First-principles data

[r²SCAN] Ag3NbTa [Cmcm, no. 63]: lowest optical phonon at the zone centre (negative if imaginary) = 69.16 cm⁻¹
[PBEsol] Cs3RbBr8 [Cm]: mean electronic relative permittivity = 3.790, long-wavelength refractive index (mean over directions) = 1.947